Calculated properties

Task: estimate the r2SCAN result for orthorhombic RuB2 (Pmmn).
Answer: absolute value of eQV_zz/h at the boron nucleus 0.611 MHz and highest-frequency B NQR line 0.330 MHz

Task: estimate the r2SCAN result for tetragonal HfTi2AuN (P4/mmm).
Answer: reflectance dip wavelength 550 nm and reflectance R(λ_dip) 48 %